compound  symmetry  case  functional  remark  result
rock-salt ZrN  Fm-3m  -  LAK  -  density of states N(E) averaged over approximately E_F ± 0.2 eV 0.335 states/eV per atom; average Fermi velocity 10.23 10⁵ m/s
TiSnSe4  -  sheet, -1% biaxial strain in its plane  rSCAN  -  workfunction 5.8 eV
tantalum niobium nitride (Ta2NbN3)  P-6, #174  -  SevenNet-0 (machine-learned potential)  -  stiffness matrix element C44 107.3 GPa; Hill-averaged Poisson ratio 0.378; speed of sound (longitudinal, polycrystalline) 5.789 km/s; transverse wave speed c_T in a polycrystalline solid 2.564 km/s; θ_D from the mean sound velocity 380.1 K
CrTiCN  R3m, #160  (0001) biaxial strain, ε_∥ = +2%, ε_⊥ = 0  PBEsol  not the ground state  ⟨d_NN⟩ 2.072 Å; shortest N nearest-neighbour distance 2.105 Å; largest N–ligand distance in the first coordination shell 2.130 Å